Calculated properties

Task: estimate the rev-vdW-DF2 result for Pb₄C₃Ge in P4̄m2 (remark: doubtful).
Answer: electronic density of states near the Fermi level (within about 0.4 eV) 0.203 states/eV per atom

Q: What does LAK give for NbW₃Se₈ in Pmm2?
A: The electronic density of states near the Fermi level (within about 0.4 eV) is 0.249 states/eV per atom.

Q: What does GGA-PBE give for a neutral C-on-Si antisite defect (site 2 of 4) in GeSi₄C₄Sn in P3m1 (30-atom cell)?
A: The electronic density of states near the Fermi level (within about 0.4 eV) is 0.159 states/eV per atom.

Q: What does PBE+D3(BJ) give for Ti substituting for Nb in SbNbS4 in P-6m2 (1 in 4)?
A: The electronic density of states near the Fermi level (within about 0.4 eV) is 0.532 states/eV per atom, the spin polarization near EF is 0.89 %, the M_tot per cell is 1.607 μB and the maximum site-projected spin moment is 0.275 μB.